First-principles data

r²SCAN+rVV10 run on Sr4Sb3 in I-43d finished: 400–700 nm absorption cross section per volume of a sphere in water in the small-particle limit = 8.0 μm²/μm³, 700–1350 nm absorption cross section per volume of a sphere in water in the small-particle limit = 9.9 μm²/μm³